First-principles data

ordered GeTe0.5Se0.5 (R3m, No. 160), (11-20) slab, 8.1 Å thick film by DFT-PBE => electron affinity 4.17 eV
Ta2TeSe2S (P3m1, No. 156) by DFT (LDA) => density of states within about 0.4 eV of the Fermi level 0.532 states/eV per atom
Co, film, in (0001) orientation,, thickness ≈ 14 Å, Pd substituted for the outermost Co by revPBE => work function 4.79 eV
ordered CdS0.5Se0.5 (P-4m2, No. 115), biaxially strained by +1.5% in the (001) plane by DFT-PBEsol => theoretical widest gap near the Fermi level 0.643 eV, theoretical gap between filled and empty levels 0.643 eV
CoCuSi4 (R-3m), (11-20) surface, 7.7 Å film by DFT-PBEsol => surface energy 1.32 J/m²
L12 Pd3Sn (Pm-3m, No. 221), (1 1 1) slab, 11.7 Å thick film by DFT-PBE => surface energy 1.12 J/m²
AgAu (P4/mmm, No. 123) by DFT-PBE (remark: doubtful) => density of states within about 0.2 eV of the Fermi level 0.228 states/eV per atom
MnFeRh2 (Fm-3m, No. 225) by MS2 => net magnetic moment 2.23 μB per atom
PtS2 (P-3m1), sheet, 3 layers by PBE+D3(BJ) => mean electron effective mass 0.36 electron masses
Ti (Fm-3m, No. 225), (0 0 1) slab, 10.3 Å thick film by DFT (LDA) => density of states within about 0.2 eV of the Fermi level 1.888 states/eV per atom
HfZrTi2Se8 (Pm, No. 6), Hf(Ti)^{0} (site 2 of 2), cell size N_atoms = 24 by DFT-HSE06 => theoretical widest gap near the Fermi level 1.171 eV, theoretical gap between filled and empty levels 1.171 eV
HfGeSi4N8 (Pm, No. 6) by DFT-PBEsol => mean electron effective mass 0.54 electron masses